Simulation summary

Calculations on LaAuGe in P-6m2 with r2SCAN yield an E_form of -1.0 eV atom⁻¹. Calculations on the (100) surface plane of BaMnPF in #129 (3.9 Å film) with PBEsol+DMFT yield a maximum PM-phase persistent d-shell moment of 4.517 Bohr magnetons and a maximum equal-time d-shell moment of 4.571 Bohr magnetons.